Computed values

Compound; Space group; Case; Functional; Remark; Result
gas-phase reaction Ni(NH2)Cl + NH3 → Ni(NH2)2 + HCl; -; -; collision-limit rate theory on ωB97M-V//ωB97X-D3(BJ); "this method missed its lab check on rates; no saddle was found, and the real rate may be far lower"; "log10 of an upper bound on the high-pressure-limit rate coefficient in cm³ molecule⁻¹ s⁻¹ at 100 °C -24.5; log10 of an upper bound on the high-pressure-limit rate coefficient in cm³ molecule⁻¹ s⁻¹ at 200 °C -21.3; log10 of an upper bound on the high-pressure-limit rate coefficient in cm³ molecule⁻¹ s⁻¹ at 300 °C -19.2; log10 of an upper bound on the high-pressure-limit rate coefficient in cm³ molecule⁻¹ s⁻¹ at 400 °C -17.7"
ZnTe (F-43m) with Al on 6.25% of the Zn sites (1.1×10²¹ cm⁻³); -; periodic array of neutral dopants, at the undoped r2SCAN+rVV10 lattice, no spin-orbit coupling; TASK on r2SCAN geometries; the same calculation in HSE06 missed its lab check; "shift of the absorption onset to higher energy on filling the rigid bands of the undoped host with as many electrons 0.683 eV; optical effective mass of the undoped host in the rigid-band approximation at the same electron concentration 0.304 m_0; unscreened plasma energy of the undoped host in the rigid-band approximation at the same electron concentration 2.25 eV"
polar orthorhombic (Pca21) Hf0.5Zr0.5O2 with Al on 6.25% of the cation sites and F on 3.12% of the anion sites; -; zero stress, single Hf15Zr15Al2O62F2 SQS, single domain, axis 1 ∥ long axis, axis 3 ∥ P (fluorite reference); LDA; not checked against measurements; "elastic stiffness coefficient c44 (Voigt notation) 85 GPa; elastic stiffness coefficient c55 (Voigt notation) 85 GPa; elastic stiffness coefficient c66 (Voigt notation) 120 GPa"
IGZO; R3m; indium-site gadolinium (Gd_In), direction-averaged, ordered cell, neutral charge state, n_def = 1×10^20 cm^-3; HSE06 (partly with r2SCAN force constants) + T-matrix and Boltzmann transport; "the same calculation in r2SCAN missed its lab check; the real, disordered material conducts heat much less well"; "κ_lat at room temperature with boundary scattering (L = 20 nm) 5.49 W/(m K); κ_lat at room temperature with boundary scattering (L = 100 nm) 9.57 W/(m K); κ_lat at room temperature with boundary scattering (L = 1000 nm) 15.8 W/(m K)"
SiH3Br adsorbate on a Mo/Si-terminated (110) slab of tetragonal MoSi2; -; -; optB88-vdW//rev-vdW-DF2; the same calculation in rev-vdW-DF2 missed its lab check; "chemisorption or physisorption energy (negative if bound) -1.70 eV; E_form (ref. SiH4(g), HBr(g), H2(g)) -2.46 eV"
gaseous Al(allyl)3; -; name: tris(allyl)aluminium; binary-encounter-Bethe (BEB) theory on G0W0 levels//ωB97X-D3(BJ); not checked against measurements; "total EI cross section (10 eV) 0.676 Å²; total EI cross section (12 eV) 1.98 Å²; total EI cross section (15 eV) 5.11 Å²; total EI cross section (20 eV) 11.4 Å²; total EI cross section (30 eV) 20.3 Å²; total EI cross section (50 eV) 27.0 Å²"
bilayer of GaSe-type GaInS2 (S-Ga-In-S from the bottom) on SnSe2 in AbC BaaB stacking; -; site letters run upward, cations lowercase and anions uppercase, layers constrained to equal in-plane lattice constants; LDA; not checked against measurements; "absolute VBM position (referenced to the vacuum above) -6.316 eV; CB edge position vs. top vacuum level -5.745 eV"
Si dangling bond back-bonded to three Si atoms near the HfO2/Si(001) interface; -; 0.7 Å into the Si from interface 2, the lower (001) face of Si against HfO2, total charge 0, reaction: Si-H + H′2 → Si-H′ + HH′; HISS; "one path at one site in one model; the same calculation in HSE06 missed its lab check"; "activation barrier in the forward direction 1.81 eV; Ea,rev 1.48 eV; reaction energy, ΔE 0.33 eV"
beta-Si3N4; P63/m; Mg on Si's site next to P on Si's site, charge +1, spin 1, about C1 symmetry, nucleus: Mg with 4 N at 1.91 to 1.98 Å, part of the defect, 1.98 Å from the atom with the most spin; DD-PBE0 on HSE06 geometries; the isotropic part lacks core polarization; "isotropic part of the ²⁵Mg hyperfine tensor 3.26 MHz; ²⁵Mg axial hyperfine parameter b (A∥ = a + 2b) 0.11 MHz"
Cd-doped 3C-SiC (F-43m) with 3.12% of the C sites substituted (1.5×10²¹ cm⁻³); -; non-SOC calculation, ordered array of neutral impurities, host at its undoped r2SCAN lattice constants; HSE06 on r2SCAN geometries; not checked against measurements; "VBM energy of the doped crystal relative to the pristine VBM, after alignment at the host cores -0.263 eV; unfolded spectral weight of the valence band maximum 83 %; fraction of the valence band edge state on cadmium 1.0 %; energy of the minority-spin valence band edge relative to the majority-spin edge 0.043 eV; ΔEC on doping (host-core aligned) 0.100 eV; unfolded weight at the conduction band edge Ec 90 %"
clean (110) surface of GaSb; -; "etch step (*F)2GaF2 → the surface without it + GaF3(g) (GaF3 leaving; once the site has reacted with 3 F2), 1.58 nm² surface cell"; RPBE//r2SCAN+rVV10; "not checked against measurements; other bonds change too; the products lie above the transition state; the saddle covers only part of the step"; "Ea 0.54 eV; Ea,overall (largest rise from any state to a later one, incl. desorption) 0.92 eV"
a single Zr adatom at a B step (with a triangular microfacet) of Ti(0001); -; -; PBEsol; -; energy at the lower step edge relative to the terrace -0.976 eV
H abstraction from adsorbed SiH3OC(CH3)(CHC(CH3)(O)), giving SiH2OC(CH3)(CHC(CH3)(O))* + H*, on Rh(100); -; -; r2SCAN+rVV10//rev-vdW-DF2; "the same calculation in rev-vdW-DF2 missed its lab check; it probably has a faster way to split; no saddle, as the path falls straight to the products; a reactant or product has no intact minimum; further bonds break past the saddle"; apparent barrier along the proposed path, referenced to the gas-phase reactant -1.35 eV
otherwise hydrogen-covered silicon (111) face; -; band of the rock of SiH3 bonded to Si (2 modes per cell) at the reacting site after the step Si2H6(g) → Si2H5* + H* (at two neighbouring top atoms (bare Si and bare Si)), cell area 1.2 nm²; r2SCAN+rVV10; the product may have lower forms; "intensity-weighted mean harmonic frequency 509 cm-1; harmonic frequency with H replaced by D 415 cm-1"
Si0.5Ge0.5(100) p(2×2), clean, with buckled (asymmetric) dimers; -; "etch step (*Ge)(*GeCl)(*Si)SiCl → (*Ge)(*Si)SiCl2 + *Ge (Cl moving from its neighbour; once the site has reacted with 1 Cl2), 1.22 nm² surface cell"; r2SCAN+rVV10; one random arrangement of the alloy; r(Si–Cl) (newly formed bond, product) 2.14 angstrom
Al2Ti; Cmmm; oxygen–vacancy complex (O_i–V_Al), Al vacancy at 2d, a shorter than b; RPBE; not checked against measurements; "ΔEf relative to the most stable O site (Al-rich limit set by E_f = 0 for a native defect) 1.15 eV; ΔEf relative to the most stable O site (Ti-rich limit set by E_f = 0 for a native defect) 0.45 eV; ΔEf relative to the most stable O site (midpoint chemical potentials) 0.80 eV"